DFT results

| crystal | symmetry | theory | heat of formation [eV/atom] | experiment |
|---|---|---|---|---|
| Y2SiTe | No. 63 | HSE06 | -1.2 | - |
| In31RhSb32 | No. 215 | r²SCAN+rVV10 | -0.2 | - |
| Al2Na2Si3O10 | No. 5 | r2SCAN | -2.9 | Al2Na2Si3O10 (phase not stated): formation enthalpy = -1242 kcal/mol (298 K) |
| TiFe3Bi3BaO12 | No. 1 | r2SCAN | -1.9 | - |
| InCu2BS4 | No. 82 | r²SCANh | -0.6 | - |
| MgOHF | No. 62 | r2SCAN | -2.6 | - |
| LaNi4As3O12 | No. 1 | r²SCAN+U+rVV10 | -1.6 | - |
| InAsSe | Pnma | r2SCAN | -0.4 | - |
| AlHf3C2 MAX phase | No. 194 | r2SCAN | -0.9 | - |
| wurtz-stannite SnCdLi2S4 | - | r2SCAN | -1.0 | - |
| RhLa3O6 | No. 148 | HSE06 | -2.9 | - |
| CdRh2La2 | No. 127 | LDA | -0.6 | - |